{"compound": "the Σ25 (710)[001] symmetric tilt grain boundary in bcc Mo", "method": "LAK + Landauer transport", "remark": "the same calculation in r2SCAN missed its lab check", "specific resistance [fΩ m²]": 0.487, "mean electron reflection probability [%]": 36.7, "Landauer conductance per area [×10¹⁵ S/m²]": 0.7544}
{"compound": "the asymmetric 33.3° tilt grain boundary about [111], (-1 7 -6)/(-2 3 -1) in fcc Ir", "method": "LAK + Landauer transport", "remark": "the same calculation in r2SCAN missed its lab check; may not be converged", "specific resistance [fΩ m²]": 0.764, "mean electron reflection probability (incident from the (-1 7 -6) grain) [%]": 60.0, "mean electron reflection probability (incident from the (-2 3 -1) grain) [%]": 60.3, "Landauer conductance per area [×10¹⁵ S/m²]": 0.7873}
{"compound": "Σ65 (740)[001] symmetric tilt grain boundary in fcc Rh", "method": "PBEsol + Landauer transport", "remark": "the same calculation in r2SCAN missed its lab check", "specific resistance [fΩ m²]": 0.372, "mean electron reflection probability [%]": 46.5, "Landauer conductance per area [×10¹⁵ S/m²]": 1.250}
{"compound": "asymmetric 35.4° grain boundary (1 -4 1)/(-11 -4 5) (Σ27) in CsCl-type RuAl", "method": "LAK + Landauer transport", "remark": "the same calculation in r2SCAN missed its lab check on pure metals' clean boundaries; a form of nearly equal energy has another resistance", "specific resistance [fΩ m²]": 1.77, "mean electron reflection probability (incident from the (1 -4 1) grain) [%]": 69.6, "mean electron reflection probability (incident from the (-11 -4 5) grain) [%]": 70.7, "Landauer conductance per area [×10¹⁵ S/m²]": 0.3959}
{"compound": "Al-terminated θ-CuAl2(110) / 4 atomic planes of bcc Ta(110) / Al-terminated θ-CuAl2(110) junction", "system": "bottom-to-top order, 4:10:4 commensurate interface supercell (surface cells per layer), max. strain 1.8%, layer-to-layer twist of close-packed rows 3°, then 3°", "method": "PBEsol + Landauer transport", "remark": "the same calculation in r2SCAN missed its lab check on sharp joins of pure metals; an idealized interface; a layer is distorted or partly rebuilt; may not be converged; a lower structure may exist", "specific resistance [fΩ m²]": 1.93, "mean electron reflection probability [%]": 64.0, "Landauer conductance per area [×10¹⁵ S/m²]": 0.3307}
{"compound": "fcc-Cu(111)/B/fcc-Cu(111) with an interfacial B areal density of 7.5 nm⁻²", "system": "lower layer first, close-packed directions parallel, aligned electrodes", "method": "PBEsol + Landauer transport", "remark": "the same calculation in r2SCAN missed its lab check on sharp joins of pure metals; an idealized interface", "specific resistance [fΩ m²]": 0.345, "mean electron reflection probability [%]": 27.8, "Landauer conductance per area [×10¹⁵ S/m²]": 0.8055}
{"compound": "the Σ83 (992)[1-10] symmetric tilt grain boundary in bcc W", "method": "r2SCAN + Landauer transport", "remark": "this method missed its lab check; may not be converged", "specific resistance [fΩ m²]": 1.25, "mean electron reflection probability [%]": 50.4, "Landauer conductance per area [×10¹⁵ S/m²]": 0.4030}
{"compound": "(101)[010] symmetric tilt grain boundary in θ-CuAl2", "method": "PBEsol + Landauer transport", "remark": "the same calculation in r2SCAN missed its lab check on pure metals' clean boundaries; a lower structure of the clean boundary exists", "specific resistance [fΩ m²]": 0.639, "mean electron reflection probability [%]": 39.2, "Landauer conductance per area [×10¹⁵ S/m²]": 0.6142}
{"compound": "the (30-32)[1-210] symmetric tilt grain boundary in hcp Re", "method": "PBEsol+SOC + Landauer transport", "remark": "the same calculation in r2SCAN missed its lab check", "specific resistance [fΩ m²]": 1.22, "mean electron reflection probability [%]": 54.1, "Landauer conductance per area [×10¹⁵ S/m²]": 0.4421}
{"compound": "CsCl-type NiAl(110) / CsCl-type RhAl(110) junction", "system": "bottom-up layer order, up to 2% applied strain, close-packed rows parallel", "method": "LAK + Landauer transport", "remark": "the same calculation in r2SCAN missed its lab check on sharp joins of pure metals; an idealized interface", "specific resistance [fΩ m²]": 2.39, "mean electron reflection probability (incident from the lower NiAl) [%]": 75.4, "mean electron reflection probability (incident from the upper RhAl) [%]": 41.8, "Landauer conductance per area [×10¹⁵ S/m²]": 0.2455}
{"compound": "Σ37 (610)[001] symmetric tilt grain boundary in fcc Al", "method": "LAK + Landauer transport", "remark": "the same calculation in r2SCAN missed its lab check", "specific resistance [fΩ m²]": 0.277, "mean electron reflection probability [%]": 28.4, "Landauer conductance per area [×10¹⁵ S/m²]": 1.024}
{"compound": "the D513 Ni2Al3(11-20) / 3 O atoms per nm² / D513 Ni2Al3(11-20) junction", "system": "listed from the bottom up, close-packed rows parallel", "method": "r2SCAN + Landauer transport", "remark": "this method missed its lab check on sharp joins of pure metals; an idealized interface", "specific resistance [fΩ m²]": 0.841, "mean electron reflection probability [%]": 32.2, "Landauer conductance per area [×10¹⁵ S/m²]": 0.3828}
{"compound": "Σ77 (8-23)[11-2] symmetric tilt grain boundary in CsCl-type IrAl", "method": "r2SCAN + Landauer transport", "remark": "this method missed its lab check on pure metals' clean boundaries; may not be converged", "specific resistance [fΩ m²]": 6.18, "mean electron reflection probability [%]": 65.9, "Landauer conductance per area [×10¹⁵ S/m²]": 0.1066}
{"compound": "the N-terminated rock-salt TiN(111) / bcc Mo(110) junction", "system": "listed from the bottom up, matched at 9:10 surface cells, strained by up to 0.7%, close-packed rows parallel", "method": "r2SCAN + Landauer transport", "remark": "this method missed its lab check on sharp joins of pure metals; an idealized interface", "specific resistance [fΩ m²]": 1.33, "mean electron reflection probability (incident from the lower TiN) [%]": 64.6, "mean electron reflection probability (incident from the upper Mo) [%]": 59.2, "Landauer conductance per area [×10¹⁵ S/m²]": 0.4671}
{"compound": "Al occupying Ni sites at an asymmetric grain boundary in CsCl-type NiAl (Σ = 27, misorientation 35.4°, boundary planes (1 -4 1) and (-11 -4 5))", "system": "antisites at 3.83 at./nm² in the lowest-energy distribution found", "method": "PBEsol + Landauer transport", "remark": "the same calculation in r2SCAN missed its lab check on pure metals' clean boundaries", "specific resistance [fΩ m²]": 0.881, "mean electron reflection probability (incident from the (1 -4 1) grain) [%]": 46.6, "mean electron reflection probability (incident from the (-11 -4 5) grain) [%]": 48.0, "Landauer conductance per area [×10¹⁵ S/m²]": 0.5372}
{"compound": "Si-terminated fluorite CoSi2(111) / 4 atomic planes of hcp Ru(0001) / Si-terminated fluorite CoSi2(111) junction", "system": "bottom-to-top order, 7:13:7 commensurate interface supercell (surface cells per layer), max. strain 1.3%, layer-to-layer twist of close-packed rows 5°, then 5°, top and bottom electrodes aligned", "method": "LAK + Landauer transport", "remark": "the same calculation in r2SCAN missed its lab check on sharp joins of pure metals; an idealized interface", "specific resistance [fΩ m²]": 2.87, "mean electron reflection probability [%]": 70.2, "Landauer conductance per area [×10¹⁵ S/m²]": 0.2447}
{"compound": "bcc Mo(110) metal-to-metal contact with an interfacial layer of melt-quenched MoO2, ca. 10 Å thick", "system": "lowest-energy of 3 small samples, layers listed bottom to top, close-packed rows parallel", "method": "r2SCAN + Landauer transport", "remark": "this method missed its lab check on sharp joins of pure metals; a learned potential made the glass; the film has reacted with the leads", "specific resistance [fΩ m²]": 15.3, "mean electron reflection probability [%]": 94.7, "Landauer conductance per area [×10¹⁵ S/m²]": 0.06184}
{"compound": "bcc Mo(110) / D022 Al3V(112) junction", "system": "stacking from bottom to top, 11:3 coincidence cell, strain ≤ 0.7%, close-packed rows rotated by 18° from one crystal to the next", "method": "PBEsol + Landauer transport", "remark": "the same calculation in r2SCAN missed its lab check on sharp joins of pure metals; an idealized interface; sensitive to the cell, as the crystal has few channels; its magnetic state is unsure", "specific resistance [fΩ m²]": 8.87, "mean electron reflection probability (incident from the lower Mo) [%]": 93.9, "mean electron reflection probability (incident from the upper Al3V) [%]": 33.4, "Landauer conductance per area [×10¹⁵ S/m²]": 0.07185}
{"compound": "the Σ7 (111) twist grain boundary in rock-salt TiN", "method": "r2SCAN + Landauer transport", "remark": "this method missed its lab check on pure metals' clean boundaries; may not be converged", "specific resistance [fΩ m²]": 0.924, "mean electron reflection probability [%]": 55.0, "Landauer conductance per area [×10¹⁵ S/m²]": 0.5950}
{"compound": "hcp Ru asymmetric GB, 48°, (-1 1 0 2)/(-1 1 0 0)", "method": "r2SCAN + Landauer transport", "remark": "this method missed its lab check; may not be converged", "specific resistance [fΩ m²]": 0.566, "mean electron reflection probability (incident from the (-1 1 0 2) grain) [%]": 52.0, "mean electron reflection probability (incident from the (-1 1 0 0) grain) [%]": 41.6, "Landauer conductance per area [×10¹⁵ S/m²]": 0.8267}
{"compound": "bcc Mo(110) / 3 atomic planes of Ta-terminated rock-salt TaN(111) / bcc W(110) junction", "system": "bottom-to-top order, 6:5:6 commensurate interface supercell (surface cells per layer), max. strain 1.1%, layer-to-layer twist of close-packed rows 19°, then 19°", "method": "r2SCAN + Landauer transport", "remark": "this method missed its lab check on sharp joins of pure metals; an idealized interface", "specific resistance [fΩ m²]": 2.10, "mean electron reflection probability (incident from the lower Mo) [%]": 72.8, "mean electron reflection probability (incident from the upper W) [%]": 61.3, "Landauer conductance per area [×10¹⁵ S/m²]": 0.3195}
{"compound": "(-3 1 7)//(0 0 -1) asymmetric boundary (59°) in MnP-structured NiSi", "method": "PBEsol + Landauer transport", "remark": "the same calculation in r2SCAN missed its lab check on pure metals' clean boundaries; a lower structure may exist; may not be converged", "specific resistance [fΩ m²]": 2.78, "mean electron reflection probability (incident from the (-3 1 7) grain) [%]": 62.3, "mean electron reflection probability (incident from the (0 0 -1) grain) [%]": 57.8, "Landauer conductance per area [×10¹⁵ S/m²]": 0.2158}
{"compound": "fcc Cu(111) / ~5 Å melt-quenched TiN / fcc Cu(111) junction", "system": "most stable of 3 small sampled cells, bottom-to-top order, close-packed rows aligned, the two electrodes aligned", "method": "r2SCAN + Landauer transport", "remark": "this method missed its lab check on sharp joins of pure metals; a learned potential made the glass; the film has reacted with the leads", "specific resistance [fΩ m²]": 2.39, "mean electron reflection probability [%]": 72.7, "Landauer conductance per area [×10¹⁵ S/m²]": 0.3045}
{"compound": "Rh(111) / Ir(111) heterojunction, both fcc", "system": "the lowest in energy of 3 small samples, listed from the bottom up, strained by up to 0.6%, close-packed rows parallel, with about 25% of the atoms exchanged at random between the two interfacial planes", "method": "LAK + Landauer transport", "remark": "the same calculation in r2SCAN missed its lab check on sharp joins of pure metals; the mixing is imposed, and needn't be stable", "specific resistance [fΩ m²]": 0.0865, "mean electron reflection probability (incident from the lower Rh) [%]": 22.0, "mean electron reflection probability (incident from the upper Ir) [%]": 7.94, "Landauer conductance per area [×10¹⁵ S/m²]": 1.731}